We ran r²SCAN on Sc3CuGa2 (P-3m1, No. 164) and found that its formation enthalpy is -0.54 eV/atom.
We ran r²SCAN+rVV10 on Na2Ba3(CN2)4 (P21/c) and found that its formation enthalpy is -0.90 eV/atom.
We ran r²SCAN on SnO2 (P3121) and found that its formation enthalpy is -1.45 eV/atom. When SnO2 (rutile, P42/mnm) is measured, the formation enthalpy is -138.8 kcal/mol.
We ran r²SCAN+rVV10 on AgIn2AsTe2 (I-4m2, No. 119) and found that its formation enthalpy is -0.33 eV/atom.